Computed values

[r²SCAN] Cs₂NaZrOF₅ (I4mm): F 2p orbital occupancy per atom = 5.7, occupied F 2p band center relative to the valence band maximum = -2.99 eV
[r2SCAN+rVV10] Rb₃CeAc₂Se₆ (C2/m): Ac 5f orbital occupancy per atom = 0.4, occupied Ac 5f band center relative to the valence band maximum = -2.24 eV, Se 4p orbital occupancy per atom = 4.8, occupied Se 4p band center relative to the valence band maximum = -2.43 eV
[r2SCAN+U] Ag2NiPdF6 (P-1): F 2p orbital occupancy per atom = 5.7, occupied F 2p band center relative to the valence band maximum = -4.55 eV
[r²SCAN] Sc2Au3In (P-3m1): In 5p orbital occupancy per atom = 2.7, centroid of the occupied In 5p PDOS (E_F = 0) = -3.33 eV
[r²SCAN] La₂VAgN (P4/mmm): La 5d orbital occupancy per atom = 2.1, centroid of the occupied La 5d PDOS (E_F = 0) = -1.88 eV, La 4f orbital occupancy per atom = 0.2, centroid of the occupied La 4f PDOS (E_F = 0) = -1.96 eV, V 3d orbital occupancy per atom = 3.6, centroid of the occupied V 3d PDOS (E_F = 0) = -1.64 eV
[r2SCAN+rVV10] C₁₃H₁₅N₅O₂S (P1̄): C 2p orbital occupancy per atom = 2.6, occupied C 2p band center relative to the valence band maximum = -5.03 eV, H 1s orbital occupancy per atom = 0.6, occupied H 1s band center relative to the valence band maximum = -5.79 eV, O 2p orbital occupancy per atom = 4.5, occupied O 2p band center relative to the valence band maximum = -4.57 eV
[r²SCAN] Ba₅Sr (Cmmm): Ba 5p orbital occupancy per atom = 6.0, centroid of the occupied Ba 5p PDOS (E_F = 0) = -14.70 eV
[r²SCAN] Cu₂AlGeS₄ (I4̄2m): Cu 3d orbital occupancy per atom = 9.7, centroid of the occupied Cu 3d PDOS (E_F = 0) = -2.39 eV, Al 3p orbital occupancy per atom = 1.6, Ge 4s orbital occupancy per atom = 1.7, centroid of the occupied Ge 4s PDOS (E_F = 0) = -8.18 eV, Ge 4p orbital occupancy per atom = 1.9
[r2SCAN+U+rVV10] TlMoHBr₆ (C2): Tl 6s orbital occupancy per atom = 1.7, occupied Tl 6s band center relative to the valence band maximum = -4.35 eV, Tl 6p orbital occupancy per atom = 1.1, Mo 4d orbital occupancy per atom = 4.6, occupied Mo 4d band center relative to the valence band maximum = -3.08 eV, H 1s orbital occupancy per atom = 0.6
[r2SCAN+rVV10] La4SnSbTe2 (P2/m): La 5d orbital occupancy per atom = 2.0, centroid of the occupied La 5d PDOS (E_F = 0) = -2.58 eV, La 4f orbital occupancy per atom = 0.2, centroid of the occupied La 4f PDOS (E_F = 0) = -1.89 eV, Sn 5s orbital occupancy per atom = 1.3, centroid of the occupied Sn 5s PDOS (E_F = 0) = -6.83 eV
[r²SCAN] Sc₆Sn₂ON (Fm3̄m): Sc 3d orbital occupancy per atom = 1.9, centroid of the occupied Sc 3d PDOS (E_F = 0) = -2.44 eV, Sn 5s orbital occupancy per atom = 1.4, centroid of the occupied Sn 5s PDOS (E_F = 0) = -8.65 eV, Sn 5p orbital occupancy per atom = 3.4, centroid of the occupied Sn 5p PDOS (E_F = 0) = -3.21 eV
[r2SCAN+rVV10] PbAc3Te2 (Immm): Pb 6s orbital occupancy per atom = 1.4, centroid of the occupied Pb 6s PDOS (E_F = 0) = -8.44 eV, Pb 6p orbital occupancy per atom = 3.1, centroid of the occupied Pb 6p PDOS (E_F = 0) = -1.55 eV, Ac 6d orbital occupancy per atom = 2.1, Ac 5f orbital occupancy per atom = 0.3